DFT results

- GaAlY2Sc4N8 [Fmmm, orthorhombic]: SCAN (remark: doubtful: it includes the strain energy of another functional's geometry) energy of mixing from Sc2YGaN4 and Sc2YAlN4 in the Pmmm structure -2.179 meV/atom